Relaxed structures from a DFT study of interstitial H at the coincidence interface of RuAl(110) with O-terminated α-quartz SiO2(0001)

They can include metastable forms and reference structures, such as a clean host or a free molecule. Learned potentials proposed many of the starting structures, and made any amorphous part.

A periodic cell (Al66HO72Ru66Si30), relaxed in r2SCAN with the first 38 atoms held:
235
Lattice="0 8.4365 0 -14.9137 0 0 -0.4803 -0.4658 24.4985" pbc="T T T"
Si -7.204 1.386 21.048
Si -12.244 1.448 21.085
Si -4.684 5.603 21.059
Si -9.737 5.685 21.062
Si -2.287 1.564 21.209
Si -14.626 5.866 21.15
O -5.94 1.934 21.897
O -3.353 5.96 21.913
O -13.342 0.714 22.037
O -10.944 1.733 22.004
O -10.786 4.905 22.041
O -5.75 5.009 22.131
O -13.321 6.007 22.081
O -8.534 6.11 22.073
O -8.107 0.61 22.187
O -1.005 1.626 22.215
O -3.445 1.168 22.319
O -0.766 5.387 22.341
Al -2.356 5.418 23.339
Al -5.171 1.172 23.378
Al -14.395 1.254 23.397
Ru -10.044 3.383 23.498
Ru -6.549 3.363 23.513
Al -11.093 0.989 23.643
Al -8.234 5.227 23.639
Al -11.251 5.661 23.627
Ru -9.485 7.542 23.556
Ru -12.856 7.611 23.581
Ru -3.693 7.573 23.608
Al -8.305 1.555 23.715
Ru -0.801 3.388 23.709
Al -14.129 5.356 23.68
Ru -6.838 7.683 23.672
Al -2.236 1.227 23.808
Ru -3.743 3.349 23.796
Al -5.337 5.646 23.759
Ru -0.823 7.485 23.801
Ru -12.723 3.238 23.884
Ru -6.244 1.723 1.103
Ru -12.249 1.822 1.054
Ru -3.242 5.917 1.11
Ru -9.247 5.964 1.139
Ru -0.344 6.017 1.143
Ru -9.266 1.734 1.183
Ru -0.245 1.707 1.197
Ru -3.34 1.768 1.184
Al -7.772 3.847 1.161
Al -4.845 3.875 1.242
Ru -12.219 5.934 1.179
Ru -6.305 5.972 1.178
Al -10.743 8.056 1.16
Al -4.76 8.061 1.197
Al -1.739 3.827 1.289
Al -13.819 3.902 1.321
Al -10.641 3.883 1.313
Al -13.65 8.068 1.26
Al -7.783 8.075 1.257
Al -1.866 8.113 1.276
Al -13.691 1.739 3.326
Al -7.74 1.731 3.291
Al -1.792 1.738 3.298
Al -10.762 1.752 3.314
Al -4.819 1.755 3.307
Ru -9.226 3.836 3.34
Ru -3.289 3.846 3.302
Ru -12.237 3.854 3.339
Ru -6.296 3.868 3.283
Al -13.731 5.968 3.314
Al -10.727 5.952 3.317
Al -7.795 5.977 3.305
Al -4.753 5.957 3.265
Al -1.802 5.968 3.307
Ru -12.208 8.064 3.313
Ru -9.268 8.081 3.31
Ru -6.263 8.064 3.317
Ru -3.311 8.079 3.311
Ru -0.296 8.071 3.3
Ru -0.305 3.85 3.372
Ru -6.275 1.755 5.431
Ru -3.296 1.752 5.395
Ru -0.292 1.751 5.425
Al -10.787 3.849 5.414
Al -7.722 3.861 5.407
Al -4.78 3.866 5.362
Al -1.825 3.858 5.431
Ru -6.26 5.977 5.387
Ru -3.281 5.98 5.4
Ru -0.317 5.962 5.428
Al -13.762 8.065 5.395
Al -10.704 8.071 5.421
Al -7.788 8.082 5.416
Al -4.775 8.088 5.431
Al -1.782 8.087 5.386
Ru -12.236 1.71 5.476
Ru -9.254 1.765 5.463
Al -13.684 3.856 5.461
Ru -9.257 5.943 5.458
Ru -12.235 5.979 5.463
Al -7.748 1.73 7.55
Al -4.745 1.761 7.542
Al -1.812 1.776 7.467
Ru -9.243 3.842 7.54
Ru -6.265 3.86 7.531
Ru -3.352 3.885 7.5
Ru -0.31 3.859 7.513
Al -13.774 5.928 7.514
Al -10.761 5.95 7.537
Al -7.728 6.012 7.458
Al -4.754 6.015 7.462
Ru -12.274 8.054 7.547
Ru -6.286 8.11 7.516
Ru -3.216 8.095 7.495
Al -10.766 1.733 7.575
Al -13.734 1.777 7.563
Al -1.802 5.98 7.559
Ru -0.272 8.082 7.585
Ru -12.163 3.831 7.708
Ru -9.327 8.076 7.666
Al -4.711 8.227 9.437
Al -1.855 3.978 9.452
Al -13.943 3.847 9.636
Ru -7.819 3.987 9.556
Ru -6.22 6.006 9.582
Ru -9.183 6.067 9.58
Ru -9.251 1.665 9.688
Ru -0.388 1.734 9.671
Ru -6.234 1.832 9.729
Al -4.757 3.864 9.67
Ru -12.34 5.863 9.66
Al -1.799 8.034 9.681
Ru -13.607 8.055 9.676
Ru -11.019 8.089 9.726
Al -7.567 8.152 9.714
Ru -3.147 1.806 9.762
Ru -10.388 3.906 9.827
Ru -3.389 6.041 9.76
Ru -0.305 5.981 9.787
Ru -12.282 1.805 9.863
Al -7.722 2.523 11.545
Ru -12.205 3.597 11.469
Al -10.872 5.994 11.575
Al -4.875 6.702 11.602
Ru -9.202 7.759 11.598
Al -4.707 1.571 11.709
Al -1.489 2.581 11.723
Al -1.969 5.662 11.727
Al -7.504 5.848 11.741
Al -14.083 1.096 11.778
Al -10.474 1.753 11.93
Al -13.638 6.267 11.919
O -4.744 -0.065 12.625
O -7.535 4.253 12.648
O -2.269 3.975 12.656
H -9.064 6.52 12.698
O -13.542 4.621 12.842
O -14.485 7.998 12.793
O -8.984 2.366 12.931
O -11.982 6.635 12.945
O -14.925 2.359 12.973
O -6.262 6.549 12.954
O -10.466 0.357 13.071
O -4.535 2.63 13.093
O -1.815 6.628 13.16
Si -8.417 3.589 13.848
Si -3.467 3.595 13.76
Si -0.826 7.662 13.841
Si -5.748 7.844 13.819
Si -14.072 3.478 13.864
Si -11.283 7.723 13.952
O -6.841 0.483 14.323
O -1.682 0.518 14.344
O -4.181 4.928 14.333
O -9.555 4.534 14.475
O -12.92 2.694 14.726
O -12.398 0.11 14.779
O -14.983 4.313 14.907
O -2.712 2.867 14.989
O -7.467 2.981 15
O -10.285 6.989 15.008
O -15.037 6.999 15.14
O -4.951 7.301 15.111
Si -12.347 1.475 15.643
Si -7.084 1.516 15.577
Si -2.102 1.501 15.566
Si -4.47 5.843 15.636
Si -9.664 5.654 15.66
Si -14.656 5.604 15.831
O -10.824 1.747 16.136
O -13.086 5.661 16.203
O -8.172 5.878 16.24
O -5.718 1.657 16.41
O -0.776 1.869 16.396
O -3.093 6.029 16.447
O -8.306 1.001 16.496
O -3.187 0.857 16.578
O -5.632 5.221 16.585
O -10.622 5.123 16.847
O -13.241 1.221 16.96
Si -9.714 1.307 17.247
O -0.595 5.429 17.181
Si -7.059 5.418 17.337
Si -4.551 1.133 17.397
Si -12.096 5.402 17.453
Si -14.717 1.383 17.576
Si -2.13 5.539 17.64
O -10.13 -0.053 18.022
O -4.983 -0.253 18.085
O -7.482 4.042 18.077
O -2.589 4.082 18.132
O -15.265 -0.007 18.184
O -9.569 2.511 18.314
O -12.606 4.105 18.266
O -12.08 6.682 18.438
O -6.98 6.573 18.462
O -4.347 2.227 18.575
O -14.672 2.496 18.742
O -2.182 6.611 18.848
Si -8.574 3.478 19.147
Si -6.017 7.634 19.198
Si -11.104 7.757 19.159
Si -3.543 3.441 19.252
Si -13.639 3.559 19.381
Si -1.221 7.788 19.381
O -6.887 0.399 19.811
O -11.973 0.519 19.792
O -4.534 4.562 19.828
O -9.351 4.718 19.818
O -14.515 4.764 19.994
O -2.17 0.456 20.061
O -7.916 2.657 20.358
O -10.299 7.033 20.354
O -5.207 6.98 20.411
O -2.626 2.958 20.5
O -15.121 7.246 20.508
O -12.821 2.867 20.574

A periodic cell (Al66HO72Ru66Si30), relaxed in r2SCAN with the first 38 atoms held:
235
Lattice="0 8.4365 0 -14.9137 0 0 -0.4803 -0.4658 24.4985" pbc="T T T"
Si -7.204 1.386 21.048
Si -12.244 1.448 21.085
Si -4.684 5.603 21.059
Si -9.737 5.685 21.062
Si -2.287 1.564 21.209
Si -14.626 5.866 21.15
O -5.94 1.934 21.897
O -3.353 5.96 21.913
O -13.342 0.714 22.037
O -10.944 1.733 22.004
O -10.786 4.905 22.041
O -5.75 5.009 22.131
O -13.321 6.007 22.081
O -8.534 6.11 22.073
O -8.107 0.61 22.187
O -1.005 1.626 22.215
O -3.445 1.168 22.319
O -0.766 5.387 22.341
Al -2.356 5.418 23.339
Al -5.171 1.172 23.378
Al -14.395 1.254 23.397
Ru -10.044 3.383 23.498
Ru -6.549 3.363 23.513
Al -11.093 0.989 23.643
Al -8.234 5.227 23.639
Al -11.251 5.661 23.627
Ru -9.485 7.542 23.556
Ru -12.856 7.611 23.581
Ru -3.693 7.573 23.608
Al -8.305 1.555 23.715
Ru -0.801 3.388 23.709
Al -14.129 5.356 23.68
Ru -6.838 7.683 23.672
Al -2.236 1.227 23.808
Ru -3.743 3.349 23.796
Al -5.337 5.646 23.759
Ru -0.823 7.485 23.801
Ru -12.723 3.238 23.884
Ru -6.243 1.722 1.102
Ru -12.247 1.82 1.054
Ru -3.24 5.917 1.111
Ru -9.246 5.964 1.138
Ru -0.343 6.016 1.145
Ru -9.265 1.732 1.182
Ru -0.244 1.707 1.197
Ru -3.338 1.767 1.184
Al -7.772 3.846 1.162
Al -4.842 3.874 1.241
Ru -12.219 5.934 1.18
Ru -6.304 5.971 1.178
Al -10.742 8.055 1.16
Al -4.759 8.06 1.198
Al -1.739 3.826 1.29
Al -13.818 3.902 1.321
Al -10.64 3.881 1.311
Al -13.649 8.067 1.262
Al -7.782 8.074 1.258
Al -1.862 8.112 1.276
Al -13.689 1.738 3.323
Al -7.737 1.73 3.287
Al -1.79 1.738 3.297
Al -10.761 1.752 3.312
Al -4.813 1.753 3.304
Ru -9.226 3.835 3.338
Ru -3.286 3.846 3.303
Ru -12.236 3.855 3.338
Ru -6.29 3.867 3.279
Al -13.73 5.967 3.317
Al -10.724 5.951 3.317
Al -7.794 5.976 3.305
Al -4.75 5.957 3.265
Al -1.797 5.968 3.312
Ru -12.206 8.062 3.315
Ru -9.268 8.079 3.311
Ru -6.262 8.062 3.317
Ru -3.306 8.078 3.31
Ru -0.292 8.071 3.304
Ru -0.303 3.851 3.372
Ru -6.269 1.751 5.423
Ru -3.29 1.753 5.395
Ru -0.288 1.752 5.422
Al -10.79 3.85 5.41
Al -7.71 3.862 5.396
Al -4.778 3.865 5.364
Al -1.818 3.86 5.434
Ru -6.256 5.978 5.386
Ru -3.278 5.979 5.404
Ru -0.31 5.966 5.438
Al -13.754 8.066 5.407
Al -10.705 8.074 5.429
Al -7.789 8.081 5.417
Al -4.766 8.087 5.425
Al -1.779 8.086 5.389
Ru -12.236 1.712 5.473
Ru -9.249 1.765 5.455
Al -13.684 3.858 5.46
Ru -9.257 5.943 5.458
Ru -12.232 5.983 5.467
Al -7.736 1.725 7.535
Al -4.74 1.762 7.538
Al -1.806 1.777 7.462
Ru -9.231 3.847 7.509
Ru -6.263 3.859 7.532
Ru -3.347 3.884 7.502
Ru -0.302 3.865 7.521
Al -13.761 5.938 7.531
Al -10.76 5.958 7.547
Al -7.724 6.013 7.457
Al -4.752 6.01 7.467
Ru -6.272 8.107 7.505
Ru -3.214 8.094 7.497
Al -10.753 1.733 7.553
Al -13.741 1.778 7.561
Al -1.799 5.983 7.566
Ru -12.273 8.07 7.577
Ru -0.271 8.087 7.589
Ru -12.158 3.836 7.698
Ru -9.32 8.074 7.674
Al -4.708 8.222 9.436
Ru -7.829 3.968 9.546
Al -1.857 3.986 9.457
Ru -6.233 5.993 9.584
Ru -9.179 6.056 9.604
Ru -9.23 1.673 9.671
Ru -0.401 1.748 9.678
Ru -6.225 1.829 9.72
Al -13.942 3.855 9.655
Al -4.75 3.863 9.672
Ru -12.32 5.829 9.692
Ru -13.606 8.035 9.71
Al -1.794 8.034 9.68
Al -7.543 8.148 9.689
Ru -12.244 1.79 9.763
Ru -3.141 1.804 9.761
Ru -10.387 3.878 9.775
Ru -3.396 6.043 9.767
Ru -0.311 5.988 9.795
Ru -11.026 8.069 9.772
Ru -12.184 3.541 11.507
Ru -9.263 7.751 11.472
Al -7.696 2.501 11.551
Al -4.927 6.696 11.598
Al -4.706 1.558 11.708
Al -1.48 2.606 11.734
Al -1.985 5.673 11.739
Al -10.827 5.845 11.662
Al -7.568 5.808 11.738
Al -14.132 1.077 11.766
Al -10.42 1.781 11.931
Al -13.612 6.251 11.932
O -4.778 -0.083 12.622
O -2.28 3.981 12.666
O -7.5 4.225 12.653
H -11.836 2.571 12.806
O -14.503 8.017 12.813
O -13.538 4.619 12.86
O -10.441 0.322 13.003
O -14.921 2.368 12.98
O -8.952 2.35 12.95
O -11.987 6.62 12.956
O -6.358 6.576 12.951
O -4.525 2.606 13.099
O -1.827 6.637 13.171
Si -3.477 3.593 13.767
Si -5.792 7.844 13.818
Si -14.09 3.494 13.888
Si -8.396 3.587 13.855
Si -11.267 7.727 13.921
Si -0.847 7.68 13.851
O -6.858 0.504 14.332
O -1.713 0.537 14.337
O -4.21 4.924 14.324
O -9.534 4.546 14.461
O -12.368 0.151 14.731
O -13.001 2.718 14.833
O -15.027 4.357 14.889
O -2.723 2.885 15.009
O -7.461 2.997 15.028
O -10.259 7.005 14.977
O -4.988 7.29 15.101
O -15.067 7.035 15.165
Si -7.091 1.525 15.595
Si -2.11 1.512 15.572
Si -9.663 5.665 15.645
Si -4.492 5.839 15.631
Si -12.365 1.473 15.662
Si -14.684 5.628 15.834
O -10.843 1.76 16.154
O -13.112 5.68 16.203
O -8.181 5.886 16.25
O -5.724 1.653 16.425
O -0.771 1.864 16.391
O -3.113 6.029 16.44
O -8.319 1.011 16.505
O -3.189 0.863 16.589
O -5.644 5.214 16.588
O -10.642 5.134 16.814
O -13.247 1.144 16.972
O -0.616 5.436 17.185
Si -9.728 1.311 17.256
Si -7.069 5.415 17.343
Si -4.555 1.129 17.408
Si -12.111 5.405 17.439
Si -14.723 1.362 17.575
Si -2.154 5.538 17.637
O -10.139 -0.056 18.021
O -4.986 -0.262 18.085
O -7.492 4.036 18.076
O -2.608 4.077 18.121
O -0.384 -0.016 18.183
O -12.614 4.102 18.248
O -9.583 2.508 18.33
O -12.083 6.673 18.441
O -6.983 6.565 18.472
O -4.356 2.217 18.592
O -14.664 2.484 18.735
O -2.209 6.602 18.853
Si -8.58 3.476 19.152
Si -6.02 7.63 19.201
Si -11.109 7.751 19.16
Si -3.549 3.437 19.254
Si -13.638 3.555 19.373
Si -1.243 7.777 19.383
O -6.888 0.399 19.81
O -11.977 0.512 19.796
O -4.537 4.56 19.831
O -9.353 4.719 19.818
O -14.511 4.76 19.995
O -2.184 0.448 20.069
O -7.915 2.658 20.361
O -10.299 7.032 20.354
O -5.207 6.981 20.415
O -2.62 2.959 20.497
O -15.132 7.24 20.504
O -12.815 2.866 20.564

A periodic cell (Al66HO72Ru66Si30), relaxed in r2SCAN with the first 38 atoms held:
235
Lattice="0 8.4365 0 -14.9137 0 0 -0.4803 -0.4658 24.4985" pbc="T T T"
Si -7.204 1.386 21.048
Si -12.244 1.448 21.085
Si -4.684 5.603 21.059
Si -9.737 5.685 21.062
Si -2.287 1.564 21.209
Si -14.626 5.866 21.15
O -5.94 1.934 21.897
O -3.353 5.96 21.913
O -13.342 0.714 22.037
O -10.944 1.733 22.004
O -10.786 4.905 22.041
O -5.75 5.009 22.131
O -13.321 6.007 22.081
O -8.534 6.11 22.073
O -8.107 0.61 22.187
O -1.005 1.626 22.215
O -3.445 1.168 22.319
O -0.766 5.387 22.341
Al -2.356 5.418 23.339
Al -5.171 1.172 23.378
Al -14.395 1.254 23.397
Ru -10.044 3.383 23.498
Ru -6.549 3.363 23.513
Al -11.093 0.989 23.643
Al -8.234 5.227 23.639
Al -11.251 5.661 23.627
Ru -9.485 7.542 23.556
Ru -12.856 7.611 23.581
Ru -3.693 7.573 23.608
Al -8.305 1.555 23.715
Ru -0.801 3.388 23.709
Al -14.129 5.356 23.68
Ru -6.838 7.683 23.672
Al -2.236 1.227 23.808
Ru -3.743 3.349 23.796
Al -5.337 5.646 23.759
Ru -0.823 7.485 23.801
Ru -12.723 3.238 23.884
Ru -6.243 1.723 1.103
Ru -12.25 1.822 1.053
Ru -3.243 5.917 1.11
Ru -9.247 5.965 1.138
Ru -0.344 6.017 1.145
Ru -9.266 1.733 1.181
Ru -0.246 1.707 1.198
Ru -3.339 1.767 1.185
Al -7.772 3.847 1.16
Al -4.844 3.875 1.242
Ru -12.22 5.935 1.179
Ru -6.305 5.972 1.177
Al -10.744 8.056 1.159
Al -4.76 8.061 1.197
Al -1.741 3.827 1.29
Al -13.82 3.903 1.32
Al -10.641 3.883 1.31
Al -13.651 8.068 1.26
Al -7.783 8.075 1.256
Al -1.865 8.112 1.276
Al -13.7 1.74 3.33
Al -7.742 1.732 3.287
Al -1.794 1.74 3.302
Al -10.761 1.753 3.307
Al -4.81 1.755 3.31
Ru -9.227 3.839 3.336
Ru -3.289 3.85 3.304
Ru -12.239 3.854 3.334
Ru -6.293 3.867 3.281
Al -13.73 5.97 3.315
Al -10.73 5.954 3.315
Al -7.793 5.978 3.305
Al -4.755 5.958 3.268
Al -1.803 5.969 3.308
Ru -12.211 8.068 3.312
Ru -9.269 8.08 3.307
Ru -6.263 8.066 3.316
Ru -3.31 8.078 3.31
Ru -0.298 8.072 3.302
Ru -0.308 3.854 3.37
Ru -6.274 1.754 5.423
Ru -3.29 1.755 5.407
Ru -0.303 1.755 5.436
Al -10.79 3.854 5.405
Al -7.718 3.863 5.4
Al -4.781 3.866 5.366
Al -1.828 3.86 5.431
Ru -6.259 5.979 5.389
Ru -3.281 5.982 5.405
Ru -0.319 5.968 5.429
Al -13.761 8.071 5.397
Al -10.706 8.073 5.418
Al -7.792 8.084 5.412
Al -4.769 8.089 5.426
Al -1.789 8.09 5.39
Ru -12.235 1.714 5.464
Ru -9.256 1.767 5.455
Al -13.685 3.859 5.454
Ru -9.258 5.945 5.453
Ru -12.237 5.983 5.464
Al -7.749 1.729 7.534
Al -13.724 1.785 7.543
Al -4.756 1.766 7.542
Al -1.812 1.779 7.534
Ru -9.243 3.847 7.519
Ru -6.273 3.859 7.534
Ru -3.349 3.873 7.507
Ru -0.311 3.868 7.504
Al -13.772 5.938 7.525
Al -10.756 5.958 7.539
Al -7.734 6.016 7.457
Al -4.755 6.008 7.473
Ru -6.282 8.11 7.503
Ru -3.226 8.105 7.504
Al -10.771 1.736 7.56
Al -1.807 5.986 7.567
Ru -12.274 8.059 7.551
Ru -0.276 8.089 7.574
Ru -12.16 3.843 7.698
Ru -9.329 8.081 7.665
Al -1.854 3.953 9.445
Al -4.731 8.207 9.439
Ru -7.84 3.975 9.55
Al -13.935 3.866 9.621
Ru -6.247 5.992 9.585
Ru -9.186 6.066 9.602
Ru -9.257 1.681 9.665
Ru -0.306 1.737 9.672
Ru -6.251 1.832 9.729
Al -4.765 3.871 9.668
Ru -12.322 5.86 9.68
Ru -13.613 8.048 9.68
Ru -11.027 8.085 9.747
Al -7.557 8.148 9.683
Al -1.792 8.065 9.66
Ru -12.274 1.799 9.841
Ru -10.399 3.892 9.798
Ru -3.391 6.042 9.769
Ru -0.314 5.985 9.795
Ru -3.195 1.793 9.855
H -2.924 1.397 11.463
Al -7.753 2.5 11.55
Ru -12.22 3.573 11.462
Ru -9.272 7.781 11.472
Al -10.834 5.885 11.645
Al -4.942 6.671 11.599
Al -1.372 2.624 11.706
Al -1.989 5.653 11.732
Al -7.592 5.807 11.743
Al -14.067 1.073 11.794
Al -4.846 1.558 11.755
Al -10.489 1.758 11.938
Al -13.618 6.253 11.928
O -4.825 -0.093 12.629
O -2.279 3.939 12.635
O -7.542 4.215 12.652
O -13.547 4.603 12.844
O -14.478 7.979 12.804
O -9.01 2.352 12.949
O -10.457 0.319 13.033
O -14.914 2.343 13.013
O -6.367 6.537 12.965
O -11.983 6.603 12.966
O -4.584 2.627 13.112
O -1.801 6.596 13.173
Si -3.478 3.571 13.746
Si -0.822 7.643 13.847
Si -5.815 7.81 13.831
Si -14.057 3.471 13.886
Si -8.428 3.571 13.858
Si -11.266 7.704 13.942
O -6.88 0.469 14.346
O -1.692 0.495 14.336
O -4.17 4.919 14.321
O -9.557 4.528 14.481
O -12.901 2.694 14.744
O -12.369 0.107 14.772
O -14.971 4.31 14.922
O -2.715 2.845 14.972
O -7.482 2.97 15.017
O -10.246 6.99 14.988
O -4.988 7.269 15.104
O -15.034 6.999 15.156
Si -12.332 1.464 15.648
Si -7.089 1.51 15.597
Si -2.1 1.485 15.556
Si -4.472 5.823 15.629
Si -9.65 5.654 15.66
Si -14.651 5.603 15.844
O -10.812 1.741 16.146
O -13.08 5.663 16.212
O -8.156 5.868 16.237
O -5.709 1.652 16.404
O -0.769 1.853 16.379
O -3.095 6.029 16.439
O -8.295 0.998 16.537
O -3.181 0.848 16.579
O -5.621 5.191 16.588
O -10.613 5.14 16.85
O -13.235 1.201 16.957
O -0.596 5.429 17.189
Si -9.712 1.303 17.266
Si -7.048 5.404 17.338
Si -4.545 1.13 17.396
Si -12.089 5.403 17.459
Si -14.713 1.378 17.566
Si -2.135 5.541 17.637
O -10.131 -0.06 18.031
O -4.983 -0.254 18.085
O -7.483 4.032 18.078
O -2.595 4.085 18.128
O -15.267 -0.006 18.185
O -9.581 2.51 18.331
O -12.595 4.102 18.268
O -12.084 6.679 18.45
O -6.968 6.562 18.46
O -4.345 2.224 18.574
O -14.667 2.5 18.724
O -2.189 6.615 18.843
Si -8.576 3.478 19.152
Si -6.016 7.632 19.197
Si -11.107 7.754 19.167
Si -3.544 3.44 19.251
Si -13.637 3.559 19.377
Si -1.224 7.788 19.379
O -6.889 0.397 19.81
O -11.976 0.519 19.792
O -4.535 4.56 19.829
O -9.349 4.723 19.817
O -14.513 4.763 19.993
O -2.171 0.456 20.062
O -7.916 2.659 20.363
O -10.302 7.035 20.362
O -5.205 6.981 20.412
O -2.624 2.958 20.498
O -15.124 7.244 20.506
O -12.826 2.864 20.573

A periodic cell (Al66HO72Ru66Si30), relaxed in r2SCAN with the first 38 atoms held:
235
Lattice="0 8.4365 0 -14.9137 0 0 -0.4803 -0.4658 24.4985" pbc="T T T"
Si -7.204 1.386 21.048
Si -12.244 1.448 21.085
Si -4.684 5.603 21.059
Si -9.737 5.685 21.062
Si -2.287 1.564 21.209
Si -14.626 5.866 21.15
O -5.94 1.934 21.897
O -3.353 5.96 21.913
O -13.342 0.714 22.037
O -10.944 1.733 22.004
O -10.786 4.905 22.041
O -5.75 5.009 22.131
O -13.321 6.007 22.081
O -8.534 6.11 22.073
O -8.107 0.61 22.187
O -1.005 1.626 22.215
O -3.445 1.168 22.319
O -0.766 5.387 22.341
Al -2.356 5.418 23.339
Al -5.171 1.172 23.378
Al -14.395 1.254 23.397
Ru -10.044 3.383 23.498
Ru -6.549 3.363 23.513
Al -11.093 0.989 23.643
Al -8.234 5.227 23.639
Al -11.251 5.661 23.627
Ru -9.485 7.542 23.556
Ru -12.856 7.611 23.581
Ru -3.693 7.573 23.608
Al -8.305 1.555 23.715
Ru -0.801 3.388 23.709
Al -14.129 5.356 23.68
Ru -6.838 7.683 23.672
Al -2.236 1.227 23.808
Ru -3.743 3.349 23.796
Al -5.337 5.646 23.759
Ru -0.823 7.485 23.801
Ru -12.723 3.238 23.884
Ru -6.244 1.722 1.102
Ru -12.25 1.82 1.054
Ru -3.242 5.916 1.11
Ru -9.249 5.964 1.138
Ru -0.345 6.016 1.144
Ru -9.267 1.733 1.181
Ru -0.245 1.706 1.197
Ru -3.338 1.766 1.184
Al -7.774 3.846 1.16
Al -4.845 3.873 1.24
Ru -12.221 5.934 1.18
Ru -6.305 5.971 1.177
Al -10.745 8.055 1.16
Al -4.759 8.06 1.198
Al -1.74 3.826 1.289
Al -13.819 3.902 1.321
Al -10.643 3.882 1.311
Al -13.651 8.067 1.262
Al -7.785 8.074 1.256
Al -1.864 8.111 1.277
Al -13.694 1.738 3.33
Al -7.743 1.73 3.287
Al -1.792 1.737 3.301
Al -10.765 1.751 3.312
Al -4.817 1.752 3.304
Ru -9.229 3.836 3.337
Ru -3.29 3.844 3.3
Ru -12.24 3.853 3.338
Ru -6.295 3.866 3.278
Al -13.732 5.966 3.317
Al -10.732 5.952 3.317
Al -7.796 5.976 3.303
Al -4.754 5.956 3.264
Al -1.801 5.966 3.307
Ru -12.212 8.064 3.316
Ru -9.272 8.079 3.308
Ru -6.265 8.063 3.314
Ru -3.307 8.078 3.312
Ru -0.296 8.072 3.306
Ru -0.307 3.848 3.37
Ru -3.295 1.748 5.397
Ru -0.296 1.746 5.435
Ru -6.275 1.752 5.421
Al -10.793 3.849 5.407
Al -7.72 3.86 5.397
Al -4.783 3.863 5.357
Al -1.825 3.852 5.428
Ru -6.262 5.975 5.384
Ru -3.281 5.976 5.399
Ru -0.318 5.957 5.43
Al -13.764 8.061 5.409
Al -10.71 8.07 5.423
Al -7.794 8.082 5.41
Al -4.773 8.084 5.421
Al -1.778 8.082 5.396
Ru -12.239 1.707 5.475
Ru -9.258 1.764 5.457
Al -13.689 3.853 5.461
Ru -9.261 5.943 5.453
Ru -12.24 5.979 5.469
Al -7.747 1.728 7.534
Al -4.75 1.761 7.538
Al -1.814 1.762 7.484
Ru -9.242 3.846 7.518
Ru -6.271 3.858 7.527
Ru -3.356 3.882 7.493
Ru -0.318 3.862 7.515
Al -13.774 5.926 7.537
Al -10.759 5.955 7.542
Al -7.735 6.014 7.451
Al -4.762 6.008 7.463
Ru -6.283 8.108 7.498
Ru -3.227 8.088 7.494
Al -10.772 1.733 7.567
Al -13.739 1.772 7.562
Al -1.812 5.98 7.564
Ru -12.28 8.054 7.564
Ru -0.271 8.054 7.61
Ru -12.162 3.838 7.697
Ru -9.328 8.082 7.663
Al -1.877 3.954 9.445
Al -4.724 8.217 9.431
Ru -7.831 3.974 9.546
Al -13.924 3.845 9.606
Ru -6.25 5.991 9.575
Ru -9.181 6.067 9.592
Ru -9.249 1.688 9.666
Ru -0.374 1.735 9.676
Ru -6.244 1.828 9.723
Al -4.765 3.859 9.665
Ru -12.325 5.869 9.691
Al -1.811 8.037 9.678
Ru -13.592 8.064 9.701
Al -7.555 8.147 9.679
Ru -3.171 1.796 9.771
Ru -10.392 3.895 9.797
Ru -3.413 6.035 9.765
Ru -0.334 5.959 9.846
Ru -11.011 8.089 9.753
Ru -12.276 1.806 9.854
H -0.28 5.479 11.437
Al -7.728 2.502 11.549
Ru -12.213 3.603 11.461
Ru -9.262 7.807 11.473
Al -10.795 5.896 11.64
Al -4.961 6.692 11.588
Al -4.718 1.549 11.714
Al -1.537 2.53 11.715
Al -7.598 5.824 11.735
Al -14.084 1.104 11.784
Al -2.147 5.656 11.777
Al -10.476 1.781 11.935
Al -13.525 6.323 11.97
O -4.793 -0.093 12.62
O -7.519 4.234 12.647
O -2.307 3.954 12.653
O -14.478 7.961 12.789
O -8.993 2.376 12.942
O -13.514 4.632 12.858
O -10.437 0.352 13.045
O -14.926 2.361 12.971
O -11.937 6.621 12.985
O -6.372 6.568 12.95
O -4.562 2.591 13.117
O -1.851 6.633 13.173
Si -3.496 3.567 13.769
Si -0.833 7.646 13.838
Si -5.8 7.833 13.819
Si -14.064 3.478 13.857
Si -8.409 3.594 13.851
Si -11.232 7.732 13.956
O -6.864 0.493 14.334
O -1.667 0.52 14.337
O -4.206 4.908 14.33
O -9.541 4.552 14.47
O -12.918 2.688 14.723
O -12.359 0.11 14.775
O -14.983 4.307 14.901
O -2.718 2.857 14.992
O -7.47 2.99 15.015
O -10.214 7.018 15.003
O -15.042 6.989 15.137
O -4.992 7.275 15.098
Si -12.338 1.475 15.641
Si -7.086 1.525 15.589
Si -2.098 1.492 15.564
Si -4.481 5.831 15.633
Si -9.64 5.665 15.661
Si -14.657 5.594 15.829
O -10.82 1.758 16.142
O -13.088 5.655 16.202
O -8.151 5.868 16.25
O -5.712 1.659 16.409
O -0.778 1.867 16.399
O -3.095 6.03 16.428
O -8.301 1.011 16.517
O -3.186 0.84 16.571
O -5.618 5.203 16.606
O -10.618 5.144 16.835
O -13.239 1.21 16.951
O -0.6 5.423 17.175
Si -9.714 1.313 17.257
Si -4.546 1.129 17.395
Si -12.093 5.406 17.449
Si -7.047 5.406 17.353
Si -14.712 1.382 17.573
Si -2.137 5.543 17.628
O -10.131 -0.05 18.025
O -4.985 -0.256 18.081
O -7.475 4.031 18.088
O -2.599 4.089 18.126
O -15.261 -0.005 18.186
O -9.578 2.516 18.324
O -12.592 4.108 18.266
O -12.083 6.687 18.434
O -6.974 6.564 18.474
O -4.338 2.221 18.572
O -14.66 2.5 18.733
O -2.187 6.618 18.833
Si -8.576 3.477 19.154
Si -6.014 7.634 19.2
Si -11.106 7.757 19.16
Si -3.543 3.441 19.251
Si -13.63 3.563 19.379
Si -1.223 7.788 19.378
O -6.884 0.401 19.809
O -11.976 0.519 19.791
O -4.537 4.559 19.83
O -9.349 4.723 19.817
O -14.509 4.766 19.992
O -2.171 0.456 20.061
O -7.922 2.656 20.366
O -10.303 7.032 20.354
O -5.2 6.983 20.413
O -2.622 2.959 20.497
O -15.127 7.243 20.506
O -12.818 2.868 20.573
